Calculations on Cl2GeIRb (Cm, no. 8) with G₀W₀@r2SCAN yield a calculated excess of the least direct gap over the band gap by G0W0, before the exciton of 0.00 eV.
With G₀W₀@r2SCAN, we obtain for double perovskite Ba2O6SbY (Fm-3m, no. 225) a calculated excess of the least direct gap over the band gap by G0W0, before the exciton of 0.00 eV.
With G₀W₀@r2SCAN, we obtain for GeLiSbTe3 (P3m1, no. 156) a calculated excess of the least direct gap over the band gap by G0W0, before the exciton of 0.07 eV.
Calculations on C16H15N3 (P-1, no. 2) with G₀W₀@r2SCAN yield a calculated excess of the least direct gap over the band gap by G0W0, before the exciton of 0.00 eV.
With G₀W₀@r2SCAN, we obtain for Hf3O8Si (I-42m, no. 121) a calculated excess of the least direct gap over the band gap by G0W0, before the exciton of 0.25 eV.
Calculations on C15H8O2NF3 (Cc, no. 9) with G₀W₀@r2SCAN yield a calculated excess of the least direct gap over the band gap by G0W0, before the exciton of 0.00 eV.
Calculations on Ag3AsSe4 (Pmn2_1, no. 31) with G₀W₀@r2SCAN yield a calculated excess of the least direct gap over the band gap by G0W0, before the exciton of 0.07 eV.
With G₀W₀@r2SCAN, we obtain for S2TeZn3 (Cc, no. 9) a calculated excess of the least direct gap over the band gap by G0W0, before the exciton of 0.00 eV.